DFT results

Compound, Space group, Case, Method, Result
alpha-quartz GeO2 (0001) surface, -, d_slab = 5.8 Å, PBE, surface energy γ 1.53 J/m²
spinel ZnIn2O4, Fd-3m, -, PBEsol, heat of formation -1.60 eV per atom